ZnAlPTe (#160)
functional: DFT (LDA)
volume per atom: 23.3 Å³/atom

TiVC<sub>2</sub> (#123)
functional: GFN1-xTB (tight binding)
volume per atom: 9.0 Å³/atom

InVSe<sub>2</sub> (#187)
functional: SOGGA
volume per atom: 20.4 Å³/atom

Lu<sub>2</sub>Sc<sub>2</sub>S<sub>4</sub>Br<sub>3</sub>Cl (#42)
functional: PET-OMAD-S+D3(BJ) (machine-learned potential)
volume per atom: 23.9 Å³/atom

Cs<sub>3</sub>Ga<sub>3</sub>Sb<sub>2</sub>AsH<sub>3</sub> (#146)
functional: DFT-r2SCAN
volume per atom: 27.1 Å³/atom

VGe3S8 (Immm)
functional: DFT-PBEsol
remark: not the ground state; doubtful
volume per atom: 18.9 Å³/atom

FrBiBr6 (R-3)
functional: PET-MAD-S 1.6 (machine-learned potential)
volume per atom: 35.6 Å³/atom

Zr<sub>4</sub>AgGa (#97)
functional: DFT-r2SCAN
volume per atom: 20.8 Å³/atom